[r2SCAN+rVV10 with HSE06 band edges] I4/mmm Ca2ZnN2(110) on Pmc21 AlGaN2(010) [wurtzite (10-10)]: VBO (Ca2ZnN2 relative to AlGaN2) = 0.40 eV, CBO (Ca2ZnN2 relative to AlGaN2) = -2.39 eV
[r2SCAN+rVV10] wurtz-stannite Cu2MgSiS4(010)/wurtz-stannite Cu2HgSiS4(010): separation work = 0.77 J/m^2, closest atomic contact across the interface = 2.30 Å, interfacial dipole energy = 0.00 eV
[r2SCAN+rVV10] orthorhombic AuSn4(010)/orthorhombic FeSe2(010): closest atomic contact across the interface = 2.54 Å, interfacial dipole energy = -0.53 eV
[r2SCAN+rVV10 with HSE06 band edges] orthorhombic InOF(101) with an α-Ge3N4(10-10) overlayer: VBO (Ge3N4 relative to InOF) = 1.94 eV, CBO (Ge3N4 relative to InOF) = 2.62 eV
[r2SCAN] Nb3Au on β-Ga2O3(001): interfacial energy γ = -0.86 J/m^2
[r2SCAN+rVV10] orthorhombic LaScO3(100)/rhombohedral BaTiO3(11-20): separation work = 2.77 J/m^2, closest atomic contact across the interface = 2.00 Å, interfacial dipole energy = -0.06 eV
[r2SCAN with HSE06 band edges] Tm on 3C-SiC(110) (remark: this method failed its lab check; 4f levels left out): barrier height Φ_Bn = 0.59 eV, barrier height Φ_Bp = 1.63 eV
[r2SCAN with HSE06 band edges] TiGe2 on InP(100) (remark: this method failed a lab check: a barrier's change between two contacts on one III–V crystal; this method failed a lab check: a barrier's change between two nitrides or other such compounds on Si or Ge): barrier height Φ_Bn = 0.31 eV, barrier height Φ_Bp = 1.02 eV
[r2SCAN+rVV10] CsCl-type TbZn(111)/palmierite-type Ba3V2O8(0001) (remark: this method failed a lab check: work of separation): separation work = 1.21 J/m^2
[r2SCAN+rVV10] orthorhombic BaPdS2(110)/tetragonal ZrO2(101): separation work = 0.65 J/m^2, closest atomic contact across the interface = 2.63 Å, interfacial dipole energy = -1.21 eV
[r2SCAN+rVV10] perovskite GdScO3(001)/cubic Ba2MgWO6(110): separation work = 1.54 J/m^2, closest atomic contact across the interface = 2.10 Å, interfacial dipole energy = -0.17 eV
[r2SCAN+rVV10] trigonal ZrSe2(0001)/orthorhombic Bi2O2S(110): separation work = 0.33 J/m^2, closest atomic contact across the interface = 3.32 Å, interfacial dipole energy = 0.68 eV
[r2SCAN] a-Al2O3 covered by RhTa (remark: a learned potential made the glass; this method failed a lab check: effective work function on HfO₂): effective work function = 4.008 eV
[r2SCAN+rVV10 with HSE06 band edges] trigonal Si3N4(10-10) with a cubic GaN(110) overlayer: VBO (GaN relative to Si3N4) = 0.43 eV, CBO (GaN relative to Si3N4) = -2.71 eV; vs experiment: the interface of GaN with Si3N4: valence band offset = 0.4 eV (Si3N4's edge is the higher, (0001) face, type II alignment, on GaN (0001), photoemission), conduction band offset = 2.5 eV (Si3N4's edge is the higher, MBE film, in situ XPS)
[r2SCAN+rVV10 with HSE06 band edges] Fe(110) bonded to thortveitite-type Y2Si2O7(111) (remark: the interface didn't stay intact): barrier height Φ_Bn = 2.41 eV
[r2SCAN+rVV10] orthorhombic SrSn(111)/cubic YSe(100): separation work = 0.94 J/m^2, closest atomic contact across the interface = 3.05 Å, contact potential difference = 0.70 eV